Calculated properties

HfSiO4 (I41/amd), Pd migration by the interstitial mechanism, path: the lowest for long-range travel along one line, charge 0 by HSE06 (remark: not checked against measurements) => lowest principal value of the migration dipole tensor, P_saddle − ⟨P_ground⟩ with the ground state averaged over its orientations (positive when it dilates the lattice) -3.2 eV, intermediate principal value of the saddle-point elastic dipole tensor relative to the orientation-averaged ground state (positive = expansive) -1.1 eV, largest principal value of the saddle-point elastic dipole tensor relative to the orientationally averaged ground-state dipole tensor (positive for lattice expansion) 2.2 eV
cubic Sc2O3 (Ia-3), Co migration by the interstitial mechanism, path: the lowest for long-range travel, charge +1 by HSE06 (remark: the supercell may bias an open shell's anisotropy; not checked against measurements) => lowest principal value of the migration dipole tensor, P_saddle − ⟨P_ground⟩ with the ground state averaged over its orientations (positive when it dilates the lattice) -3.0 eV, intermediate principal value of the saddle-point elastic dipole tensor relative to the orientation-averaged ground state (positive = expansive) 8.0 eV, largest principal value of the saddle-point elastic dipole tensor relative to the orientationally averaged ground-state dipole tensor (positive for lattice expansion) 9.7 eV
sinoite (Si2N2O), aluminum hopping between interstitial positions, path: the lowest for long-range travel along one line, charge +3 by PBEsol (remark: not checked against measurements) => lowest principal value of the migration dipole tensor, P_saddle − ⟨P_ground⟩ with the ground state averaged over its orientations (positive when it dilates the lattice) 1.8 eV, intermediate principal value of the saddle-point elastic dipole tensor relative to the orientation-averaged ground state (positive = expansive) 13.7 eV, largest principal value of the saddle-point elastic dipole tensor relative to the orientationally averaged ground-state dipole tensor (positive for lattice expansion) 20.9 eV
theta-Al2O3 (C2/m, No. 12), diffusion of aluminum-site beryllium via aluminum vacancies, path: the lowest for long-range travel along one line, charge -4 by HSE06 (remark: the pair may not be bound; a rival form or path lies close; not checked against measurements) => lowest principal value of the migration dipole tensor, P_saddle − ⟨P_ground⟩ with the ground state averaged over its orientations (positive when it dilates the lattice) -4.1 eV, intermediate principal value of the saddle-point elastic dipole tensor relative to the orientation-averaged ground state (positive = expansive) -0.7 eV, largest principal value of the saddle-point elastic dipole tensor relative to the orientationally averaged ground-state dipole tensor (positive for lattice expansion) 25.1 eV
3C-SiC (F-43m, No. 216), diffusion of silicon-site tellurium via silicon vacancies, path: the lowest for long-range travel, charge +1 by DD-r2SCAN (remark: a rival form or path lies close; not checked against measurements) => lowest principal value of the migration dipole tensor, P_saddle − ⟨P_ground⟩ with the ground state averaged over its orientations (positive when it dilates the lattice) 7.7 eV, intermediate principal value of the saddle-point elastic dipole tensor relative to the orientation-averaged ground state (positive = expansive) 22.5 eV, largest principal value of the saddle-point elastic dipole tensor relative to the orientationally averaged ground-state dipole tensor (positive for lattice expansion) 27.7 eV